Calculated properties

Crystal & Space group & System & Functional & Result \\
\hline
strontium zinc nitride (Sr$_2$ZnN$_2$) & I4/mmm & - & r2SCAN+rVV10 & formation energy -0.77 eV per atom \\
manganese nitride (Mn$_3$N) & P6$_3$22 & - & DFT-r2SCAN & magnetic moment 0.00 μB per atom \\
CoNi$_3$Pd$_2$ intermetallic & C2/m & - & DFT-r2SCAN & formation energy 0.06 eV per atom \\
Ca8PbCu7F32 & P1 & - & r2SCAN+U & formation energy -3.11 eV per atom \\
scandium aluminum nitride (Sc$_2$AlN) & C2/c & - & DFT-r2SCAN & formation energy -1.24 eV per atom \\
tin telluride & Cmcm & - & rev-vdW-DF2 & magnetic moment 0.00 μB per atom \\
Ba$_3$Mg$_2$Ir$_4$ intermetallic & Amm2 & - & DFT-PBEsol & bulk modulus 57 GPa \\
strontium tin selenide (Sr$_3$Sn$_2$Se$_5$) & P1 & - & DFT-HSE06 & calculated least direct gap 1.26 eV; calculated band gap with spin-orbit coupling 1.11 eV \\
Gd3In5 & Cmcm & - & DFT-r2SCAN & formation energy -0.59 eV per atom \\
ordered Cd$_{0.5}$Zn$_{0.5}$O(103) & I$\bar{4}$2d & - & DFT-r2SCAN & surface energy 1.15 J/m² \\
Sc$_2$ZrWOs$_4$ intermetallic & P4/mmm & (312) surface plane & DFT-r2SCAN & work function 3.64 eV \\
Zr12Sn2TcSiO32 & P1 & - & DFT-r2SCAN & volume 11.6 Å³ per atom \\
yttrium copper oxide (YCu$_7$O$_{12}$) & Im$\bar{3}$ & - & DFT-r2SCAN & density 6.39 g/cm³; energy above competing phases 24 meV/atom; cohesive energy 4.31 eV/atom \\
Nb$_{11}$HfSi$_{11}$B & Imm2 & - & a learned potential, on a structure that the potential relaxed and DFT didn't & volume by a learned potential, on a structure that it relaxed and DFT didn't 15.00 Å³ per atom; formation energy by a learned potential, on a structure that it relaxed and DFT didn't -0.603 eV per atom; energy above rivals by a learned potential, on a structure that it relaxed and DFT didn't 97 meV per atom \\
AlSiTe3 & P-31m & - & r2SCAN+rVV10 & density 4.99 g/cm³; energy above competing phases -15 meV/atom; cohesive energy 3.54 eV/atom \\
magnesium zinc beryllium telluride (MgZn$_2$Be$_3$Te$_6$) & I$\bar{4}$2d & - & DFT-HSE06 & calculated band gap 2.85 eV \\
BaHfSe3 & Pnma & - & HSE06 with spin-orbit coupling & band gap by HSE06 with spin-orbit coupling 0.67 eV; inversion energy by HSE06 (negative if inverted) 0.67 eV \\
Na$_3$SeS$_2$ & P321 & - & the study of doping limits (r2SCAN+rVV10, against HSE06's band edges) & p-type doping limit above the valence-band top -0.55 eV; n-type doping limit below the conduction-band bottom -0.07 eV \\
zirconium manganese iridium boride (Zr$_2$MnIr$_5$B$_2$) & P4/mbm & - & DFT-r2SCAN & volume 13.8 Å³ per atom \\
cesium barium nickel telluride (Cs$_8$BaNi$_5$Te$_{10}$) & Cm & - & r2SCAN+rVV10 & density 5.36 g/cm³; energy above competing phases 81 meV/atom; cohesive energy 3.27 eV/atom \\
Zr$_4$C$_3$Bi$_2$(0001) & P$\bar{3}$m1 & - & r2SCAN+rVV10 & surface energy 0.19 J/m² \\
intermetallic Nb6AlBi & I4/mmm, no. 139 & - & DFT-r2SCAN & density 8.27 g/cm³; energy above competing phases 55 meV/atom; cohesive energy 5.66 eV/atom; states at Fermi level 0.66 per eV per atom \\
KNbO2 & P-6m2 & - & an optimally tuned hybrid (PBE-based, with a spin-orbit correction) & calculated excess of the least direct gap over the band gap, by the optimally tuned hybrid 0.35 eV \\
zirconium molybdenum oxide (ZrMoO$_4$) & I4$_1$/amd & start: r²SCAN & DFT (r2SCAN) & band gap of the r2SCAN run from which G0W0 starts 1.74 eV \\